First-principles data

| Formula | Space group | System | Theory | Remark | Result |
|---|---|---|---|---|---|
| Pb2CdS3 (lead cadmium sulfide) | Cmcm | (001) facet, 8.7 Å thick film | DFT (r2SCAN) | - | computed band-gap energy 1.43 eV |
| CoNi4 | I4/m | (001) surface, 5.2 Å film | DFT-PBEsol | - | density of states within about 0.2 eV of the Fermi energy 1.418 states/eV per atom; spin polarization near the Fermi level -72.25 %; largest on-site spin moment 1.970 Bohr magnetons |
| intermetallic Cu7Al | R-3m | (11-20) facet, 3.9 Å thick film | DFT (r2SCAN) | - | average nearest-neighbor distance ⟨dNN⟩ 2.440 Å; height difference between the highest and lowest nuclei in the film 3.079 Å; shortest nearest-neighbor distance 2.361 Å |
| Ta2Co3 | Fdd2 | - | DFT-PBEsol | - | enthalpy of formation -0.24 eV/atom |
| Cs2BaSn2S4 | C2/m | neutral Cs vacancy, 27-atom cell | hybrid DFT (HSE06) | doubtful: the k-mesh, or the interpolation on it, may be too coarse | computed largest gap near EF 1.167 eV |
| TiTaSb (titanium tantalum antimonide) | I4/mmm | (100) facet, 6.0 Å thick film | DFT-PBEsol | - | density of states within about 0.2 eV of the Fermi energy 1.145 states/eV per atom |
| intermetallic ZrAuGa | P63mc | - | DFT-PBEsol | - | lowest zone-center optical phonon frequency (negative if imaginary) 84.58 1/cm |
| AuGaSe2 (gold gallium selenide) | P42/m | As dopant on a Se site (As_Se), sublattice concentration 1/16 | AM05 | doubtful: it includes the strain energy of another functional's geometry | substitution energy 1.90 eV |
| RhTe6Cl3 | R-3c | neutral Te interstitial, 40-atom cell, from the pure elements | DFT (LDA) | doubtful: it includes the strain energy of another functional's geometry | energy of formation 0.80 eV |
| TiRhP (titanium rhodium phosphide) | P-62m | (10-10) facet, 21.5 Å thick film | HSEsol | doubtful: it includes the strain energy of another functional's geometry | surface formation energy 2.73 J m-2 |
| AlGaMgSe3Te | P1 | neutral Ga-on-Al antisite (Ga_Al), 35-atom simulation cell | TPSS | - | computed largest gap near EF 2.031 eV; computed highest occupied to lowest unoccupied eigenvalue gap 2.031 eV |
| BaCa2P2 (barium calcium phosphide) | P-3m1 | (10-11) facet, 7.2 Å thick film | DFT-PBEsol | - | conduction band minimum below the vacuum level 1.75 eV |
| Ag3TeSeS2F | Cm | - | hybrid DFT (HSE06) | - | strong optical absorption onset E_onset at 10 μm⁻¹ 2.727 eV; reflectance at 589 nm 18.67 %; refractive index at 589 nm 2.522; absorption index k at 589 nm 0.000; refractive index at 193 nm 2.026; absorption index k at 193 nm 1.062 |
| intermetallic YScPt2Ag2 | Pm | - | r2SCAN+D3(BJ)+SOC | - | density of states within about 0.4 eV of the Fermi energy 0.459 states/eV per atom |
| intermetallic Ni4CuAl5 | P4/mmm | - | MACE-MPA-0 (machine-learned potential) | without LO-TO splitting | highest-frequency Γ mode without LO–TO splitting 340 1/cm |
| CoGaGe (cobalt gallium germanide) | F-43m | (110) facet, 11.8 Å thick film | DFT (r2SCAN) | - | surface formation energy 1.31 J m-2 |